DFT results

According to RPBE, the (10-14) face of HfTaC2 (space group R-3m) has a DFT-RPBE CO adsorption energy of -0.538 eV.

According to r²SCAN+rVV10, Zn4TeS3 (space group P-43m) has a volume of 21.4 Å³/atom.

According to r2SCAN, EuCuH3 (space group Pm-3m) has a modulus of rigidity of 49 GPa and a Young's modulus E of 123 GPa.

At the r2SCAN level, Mg2CdZnO4 (space group I-42m) shows a separation between the STH level and the top of the valence band of 0.64 eV and a STH binding energy of 0.193 eV.

At the r2SCAN level, ErAl2Si2 (space group P-3m1) shows a modulus of rigidity of 47 GPa and a Young's modulus E of 120 GPa.

At the r2SCAN level, LiMnVO4 (space group Cmcm) shows a theoretical density of 3.77 g/cm3, an E_hull (compound itself excluded from the hull) of -2 meV per atom and an E_coh of 5.42 eV/atom.

At the r²SCAN+rVV10 level, AgGaTeSe (space group I212121) shows a volume of 27.2 Å³/atom.

At the r²SCAN+rVV10 level, GdYPt (space group Pnma) shows a bulk modulus B0 of 75 GPa.

According to HSE06, Ag2GeO3 (space group P212121) has a calculated Eg (direct) of 1.31 eV.

At the RPBE level, the (001) face of Pt2Cd (space group I41/amd) shows a γ_surf of 0.95 J/m2.

At the r2SCAN level, the point defect H_i in Ni4GeSi3 (space group P21/m) shows a binding energy of an extra hydrogen atom to the host lattice of -0.95 eV, a relaxation volume Ω_rel of an interstitial hydrogen atom of 3.4 Å³ and a ΔM_tot of the cell on adding one H atom of 0.00 Bohr magnetons.

At the HSE06 level, HfSnO3 (space group Pbam) shows a volume of 14.1 Å³/atom.

At the HSE06 level, Cr2UO6 (space group P-31m) shows a calculated Eg (direct) of 2.75 eV.

At the r2SCAN level, Co8RhGe8Te7 (space group P1) shows a bulk modulus B0 of 109 GPa.

At the r²SCAN+rVV10 level, the point defect H_i in Sc3In2Te6 (space group C2/m) shows a binding energy of an extra hydrogen atom to the host lattice of -0.89 eV, a relaxation volume Ω_rel of an interstitial hydrogen atom of 16.3 Å³ and a ΔM_tot of the cell on adding one H atom of 0.00 Bohr magnetons.

At the r2SCAN level, the (210) face of Zr2Co2In (space group P4/mbm) shows a γ_surf of 1.95 J/m2.

According to r²SCAN+U+rVV10, FeIrBr6 (space group P-31c) has a volume of 26.6 Å³/atom.

According to r²SCAN+rVV10, Hf5NiSb3 (space group P63/mcm) has an elongation of the crystal's equilibrium form of 1.17, a Wulff shape flatness of 1, a surface area fraction of the dominant form on the equilibrium crystal shape of 55 %, an area-averaged γ of the equilibrium crystal shape (ECS) of 1.53 J/m2, a formation energy of a 5 nm nanoparticle of -0.368 eV/atom and a sphericity (Wulff construction) of 0.93.

At the r²SCAN+rVV10 level, LiSr8Mn15Sb16 (space group Cm) shows a theoretical density of 5.20 g/cm3, an E_hull (compound itself excluded from the hull) of 5 meV per atom, an E_coh of 3.52 eV/atom and a density of states at the Fermi energy of 0.14 per eV per atom.

According to r2SCAN, ScTi3N (space group Pm-3m) (no spin) has a volume of 15.2 Å³/atom.

At the HSE06 level, Cu3Ga3Te4Se2 (space group C2) shows a calculated Eg (direct) of 1.26 eV and a calculated Eg (with SOC) of 1.06 eV.

According to r²SCAN+U, the (001) face of RbFeF4 (space group P4/mmm) has a VBM depth below vacuum of 6.34 eV.

According to r²SCAN+rVV10, Hg8Cd7RuTe8Se8 (space group P1) has a highest magnetic moment on any atom of 2.46 Bohr magnetons, a magnetisation μ0M of 0.00 T and an energy of the lowest non-ferromagnetic order relative to the ferromagnetic state of -9 meV per magnetic atom.

At the r²SCAN+U level, K3MnV2O8 (space group C2/m) shows a volume of 14.7 Å³/atom.

According to r2SCAN, NbPd15Se32 (space group P1) has a highest magnetic moment on any atom of 0.59 Bohr magnetons, a magnetisation μ0M of 0.00 T, a magnitude of the spin polarisation of the Fermi-level density of states of 0.00 % and an energy of the lowest non-ferromagnetic order relative to the ferromagnetic state of -4 meV per magnetic atom.

At the r2SCAN level, CuHf6N4 (space group R-3m) shows a magnetic moment of 0.00 μ_B/atom.

According to r²SCAN+rVV10, Pb2ZnO2Cl2 (space group C2/m) has a volume of 19.7 Å³/atom.

At the r2SCAN level, CuAlSnSe4 (space group I-4) shows a formation energy of -0.60 eV/atom.

At the r²SCAN, from the Fermi surface level, ZrAl2 (space group Cmmm) shows a mean plasma frequency of 3.71 eV.

According to r2SCAN, ScCoSi (space group Pnma) has a highest magnetic moment on any atom of 0.59 Bohr magnetons, a magnetisation μ0M of 0.00 T, a magnitude of the spin polarisation of the Fermi-level density of states of 0.00 % and an energy of the lowest non-ferromagnetic order relative to the ferromagnetic state of -6 meV per magnetic atom.

At the r2SCAN level, NiRu3P2 (space group Pmc21) shows a formation energy of -0.41 eV/atom.

At the r²SCANh level, Mg8Hg4CdZn3S16 (space group I-4m2) shows a calculated bandgap of 2.75 eV.